formula, symmetry, system, functional, remark, transition level above valence band (+1/-1) [eV]
Al7BN8, "Cm, no. 8", "tin dopant on a boron site (Sn(B)), alloy with ordered site occupancies", G0W0 from r2SCAN + r2SCAN relaxation energies, the host's gap may be too narrow; not converged with the cell's size; not checked against measurements, 4.12